| formula | space group | experimental value | method | remark | result |
|---|---|---|---|---|---|
| Ba2RhPt | P-3m1 | - | DFT (r2SCAN) | - | maximum local moment m_max 0.47 μ_B; μ_0M_s 0.00 T; magnitude of the spin polarization at the Fermi level 0.0 %; energy of the lowest non-ferromagnetic order relative to the ferromagnetic state -7.9 meV per magnetic atom |
| KZr3Se4 | P-6m2 | - | DFT (r2SCAN) | - | maximum local moment m_max 0.10 μ_B; μ_0M_s 0.03 T; magnitude of the spin polarization at the Fermi level 57 %; energy of the lowest non-ferromagnetic order relative to the ferromagnetic state 2 meV per magnetic atom |
| Ni2Ir3Pt2Be2 | I4/mmm | - | DFT (PBE) | - | maximum local moment m_max 0.65 μ_B; μ_0M_s 0.00 T; magnitude of the spin polarization at the Fermi level 0.0 %; energy of the lowest non-ferromagnetic order relative to the ferromagnetic state -15 meV per magnetic atom |
| CoNi2Cu2 | R-3m | - | DFT (r2SCAN) | the magnetic order is undecided | maximum local moment m_max 2.01 μ_B; μ_0M_s 0.00 T; magnitude of the spin polarization at the Fermi level 0.0 %; energy of the lowest non-ferromagnetic order relative to the ferromagnetic state -2.4 meV per magnetic atom |
| Zr2TcCo | Fm-3m | - | DFT (r2SCAN) | - | maximum local moment m_max 1.37 μ_B; μ_0M_s 0.00 T; magnitude of the spin polarization at the Fermi level 0.0 %; energy of the lowest non-ferromagnetic order relative to the ferromagnetic state -61.7 meV per magnetic atom |
| CoCuGa | P2/m | - | DFT (r2SCAN) | - | maximum local moment m_max 1.06 μ_B; μ_0M_s 0.00 T; magnitude of the spin polarization at the Fermi level 0.0 % |
| PrSmThAl4 | Imm2 | - | DFT (r2SCAN) | 4f moments left out | maximum local moment m_max 0.17 μ_B; μ_0M_s 0.06 T; magnitude of the spin polarization at the Fermi level 35 %; energy of the lowest non-ferromagnetic order relative to the ferromagnetic state 7 meV per magnetic atom |
| perovskite-type LaRh3B | - | - | DFT (r2SCAN) | the magnetic order is undecided | maximum local moment m_max 0.20 μ_B; μ_0M_s 0.08 T; magnitude of the spin polarization at the Fermi level 30 %; energy of the lowest non-ferromagnetic order relative to the ferromagnetic state 2 meV per magnetic atom |
| UIrGa | P-62m | saturation moment per atom 0.333 μB (Fe2P type, polycrystal, 4.2 K, spontaneous moment) | DFT (r2SCAN) | - | maximum local moment m_max 1.91 μ_B; μ_0M_s 0.00 T; magnitude of the spin polarization at the Fermi level 0.0 %; energy of the lowest non-ferromagnetic order relative to the ferromagnetic state -15 meV per magnetic atom |
| Os2FeSi | Fm-3m | - | DFT (r2SCAN) | - | maximum local moment m_max 3.19 μ_B; μ_0M_s 0.91 T; magnitude of the spin polarization at the Fermi level 81 %; energy of the lowest non-ferromagnetic order relative to the ferromagnetic state 19 meV per magnetic atom |
| Gd2SnI2 | P-3m1 | - | r2SCAN+rVV10 | - | maximum local moment m_max 7.10 μ_B; μ_0M_s 0.00 T; energy of the lowest non-ferromagnetic order relative to the ferromagnetic state -16 meV per magnetic atom |
| rutile CrO2 | P4_2/mnm | saturation magnetisation 0.647 T (rutile, 293 K) | r2SCAN+U | - | maximum local moment m_max 1.91 μ_B; μ_0M_s 0.82 T; magnitude of the spin polarization at the Fermi level 100 %; energy of the lowest non-ferromagnetic order relative to the ferromagnetic state 167 meV per magnetic atom |